DFT results

bare Ir(111) slab, C atom (bonded to H, 2 C and Ir; one of 5 alike) of intact adsorbed (1,5-cyclooctadiene)(ethylcyclopentadienyl)iridium, 0.63 nm⁻² coverage by r2SCAN ΔSCF on r2SCAN+rVV10 geometries (remark: its lab check passed, but had no case like this; partly dissociated, with a bond stretched by over 18%) → C 1s core-level binding energy relative to E_F (calibrated against one experimental peak) 283.49 eV
zinc blende gallium phosphide, Si_Ga–Si_Ga center, q = 0 by r²SCAN → Bader atomic charge at a single P site (distance to defect centre: 4.4 Å) -0.84 e, Bader atomic charge at a single Ga site (distance to defect centre: 4.6 Å) 0.80 e, ⟨q_Bader⟩ over 2 Ga atoms at 4.9 Å from the defect centre 0.79 e, Bader atomic charge at a single Ga site (distance to defect centre: 5.3 Å) 0.79 e
Ti2AlC (P63/mmc), Re migration by the vacancy mechanism, on Al's site, paired with a vacancy of Al by PBEsol on r2SCAN geometries (remark: the same calculation in r2SCAN missed its lab check; diffusion in real samples may be far faster) → activation energy of diffusion with equilibrium vacancies, referenced to bulk Al 3.61 eV
4-layer GaSe with AbbA CaaC AccA CbbC stacking, bottom-up stacking notation, uppercase anions by HSE06-D3(BJ) on r2SCAN+rVV10 geometries (remark: not checked against measurements) → potential step (top vacuum minus bottom vacuum) 0.0 mV, vertical 2D polarization (up is positive) 0.000 pC/m
4H-silicon carbide, Moᵢ, 4H polytype, charge +3, spin 3/2, about C3v symmetry, nucleus: C with 4 Si at 1.84 to 1.90 Å, 3.97 Å from the atom with the most spin, mean of 3 alike by HSE (remark: the ground state is unsure) → smallest-magnitude principal value of the ¹³C hyperfine tensor 3.73 MHz, intermediate-magnitude principal value of the ¹³C hyperfine tensor 3.80 MHz, ¹³C hyperfine tensor eigenvalue with the largest absolute value 6.45 MHz, core spin-polarisation contribution to the ¹³C Fermi contact term -0.70 MHz
amorphous In2O3, In atom (bonded to 6 O at 2.14 to 2.29 Å), defect-free, quenched sample 7 by r²SCAN (remark: such values missed their lab check, which had only other elements; a learned potential made the glass) → ¹¹⁵In NQCC (C_Q) 192 MHz, EFG asymmetry parameter η 0.46
ordinary Si-O bond near the interface of SiO₂ with Si(001), 0.5 Å into the Si from interface 1, total charge 0, reaction: Si-O + H2 → Si-H + H-O by HSE06 + transition-state theory with a kT/h prefactor (remark: one path at one site in one model; not checked against measurements) → log10 k_f (k_f in s⁻¹, ZPE-corrected) at 125 °C -13.2, log10 k_f (k_f in s⁻¹, ZPE-corrected) at 400 °C -2.3, log10(k_rev/s⁻¹) with zero-point energy correction at 125 °C 0.9, log10(k_rev/s⁻¹) with zero-point energy correction at 400 °C 6.1
hexagonal gallium nitride, Cd_Ga–Ca_Ga center, spin magnetic moments of 1 and 0 μB in charge states +1 and 0, respectively by r²SCAN (remark: the spin is unsure; may be a broken-symmetry spin state; one charge would lose its carrier to a band; depends on the cell's size; such values missed their lab check) → Franck–Condon shift d_FC in charge state +1, from the geometry of charge state 0 0.15 eV, Huang–Rhys factor for lattice relaxation after the charge-state change 0 → +1, evaluated in charge state +1 2.1, ħΩ (charge +1, +1/0 configuration coordinate) 19 meV, Franck–Condon shift d_FC in charge state 0, from the geometry of charge state +1 0.16 eV, Huang–Rhys factor for lattice relaxation after the charge-state change +1 → 0, evaluated in charge state 0 2.2, ħΩ (charge 0, +1/0 configuration coordinate) 24 meV